[vdW-DF] ZrHg (P4/mmm): density of states within about 0.4 eV of the Fermi energy = 0.976 states/eV per atom
[HSE06] La3ZnO6 (Cmc2_1): density of states within about 0.4 eV of the Fermi energy = 0.675 states/eV per atom